Crystal, Space group, System, Functional, Remark, Result
Al2SbAs, P-4m2, "F-for-As substitution (F_As), alloy with an ordered atomic arrangement", r²SCAN+rVV10, -, Bader charge of the F atom in charge state +2 -0.97 e; Bader charge of the F atom in charge state 0 -1.01 e
gaseous GaH2(NEtMe), -, name: (ethylmethylamido)dihydridogallium, binary-encounter-Bethe (BEB) theory on G0W0 levels//ωB97X-D3(BJ), not checked against measurements, Maxwellian electron-impact ionization rate coefficient at Te = 2 eV 4.4e-16 m³/s; Maxwellian electron-impact ionization rate coefficient at Te = 3 eV 3.3e-15 m³/s; Maxwellian electron-impact ionization rate coefficient at Te = 5 eV 2.1e-14 m³/s; Maxwellian electron-impact ionization rate coefficient at Te = 10 eV 1.1e-13 m³/s
hexagonal GaN, -, "B-for-Ga substitution paired with a Mg-for-Ga substitution (B_Ga–Mg_Ga), energetically preferred configuration in each charge state", DD-r²SCAN, not checked against measurements, "acceptor level (0/-1) above Ev 0.93 eV; d(ET − EV)/dp, 0/-1 level -41 meV/GPa; pressure coefficient of the (0/-1) transition level relative to the conduction band, as depth below the CBM 78 meV/GPa"
"Mo(211) slab, initially bare, with S surface coverage of 1.0 atoms per square nanometre", -, A = 0.97 nm² per surface cell, r²SCAN+rVV10, r2SCAN+rVV10's magnetism here may be an artefact, number of cleaved back bonds in the supercell 0